Computed values

crystal  symmetry  case  method  remark  γ_surf [J/m²]
TiNbVIr  F-43m, No. 216  (110) facet, 10.9 Å thin film  HSE12s  doubtful: it includes the strain energy of another functional's geometry  2.6
SrScCuSeTe2  Cmcm, No. 63  (110) facet, 4.0 Å thin film  PBEsol  -  0.6
Sc2ZrN3  Immm, No. 71  (001) facet, 4.8 Å thin film  SevenNet-l3i5 (machine-learned potential)  -  2.3
Ir4Ni5  I4/mmm, No. 139  (100) facet, 7.8 Å thin film  LDA  doubtful: it includes the strain energy of another functional's geometry  4.1
YNi4Ga2Al  R-3m, No. 166  (10-10) facet, 4.6 Å thin film  SevenNet-l3i5 (machine-learned potential)  -  1.2
Sr2Ni2Sn2N  C2/m  (010) surface, 6.2 Å film  r2SCAN+rVV10  -  1.2
Sc2Ag2SnS6  C2/m, No. 12  (010) facet, 11.2 Å thin film  PBEsol  -  0.9
In3Cu2Co2Sb3  P3m1, No. 156  (11-20) facet, 6.2 Å thin film  PBEsol  -  0.9
HfNbCS  P-6m2, No. 187  (11-20) facet, 6.6 Å thin film  r2SCAN  -  2.2
Mg8Ag2In  Imm2, No. 44  (010) facet, 14.2 Å thin film  MACE-MPA-0 (machine-learned potential)  -  0.7
ScCoPtGa  F-43m, No. 216  (110) facet, 4.3 Å thin film  PBEsol  -  1.4
Ba3Sr  Cmcm  (001) surface, 10.3 Å film  HSE06  doubtful: it includes the strain energy of another functional's geometry  0.3
RuZn4  I4/m, No. 87  (110) facet, 8.8 Å thin film  rev-vdW-DF2  doubtful: it includes the strain energy of another functional's geometry  1.2
Nb5Mo4Co  P4/mmm  (110) surface, 6.8 Å film  PBEsol  -  2.8
Mg3PdAl3Ge2  P-62m, No. 189  (10-10) facet, 17.5 Å thin film  HSE06  doubtful: it includes the strain energy of another functional's geometry  1.0
IrCu3Al6  P3m1, No. 156  (11-20) facet, 8.3 Å thin film  r2SCAN  -  1.4
Ga2SSeTe  Cc  (010) surface, 6.9 Å film  r2SCAN-L  doubtful: it includes the strain energy of another functional's geometry  0.5
Ba2CaBiO6  R-3, No. 148  (11-20) facet, 6.1 Å thin film  r2SCAN  -  0.9
Sr6Pt2Au  P-31m, No. 162  (11-20) facet, 7.4 Å thin film  PBEsol  -  0.6
MgZnSe2  Pmn21, No. 31  (100) facet, 10.2 Å thin film  r2SCAN+D3(BJ)  doubtful: it includes the strain energy of another functional's geometry  0.6
LaPdGa2Si  Imm2, No. 44  (100) facet, 6.3 Å thin film  r2SCAN+SOC  -  1.2
KRuO4  I41/a  (001) surface, 12.6 Å film  HSE06  doubtful: it includes the strain energy of another functional's geometry  0.1
Zn2ZrF8  C2/m, No. 12  (001) facet, 12.8 Å thin film  WC  doubtful: it includes the strain energy of another functional's geometry  0.2
Al3B2As5  Imm2, No. 44  (100) facet, 7.4 Å thin film  PBEsol  -  0.8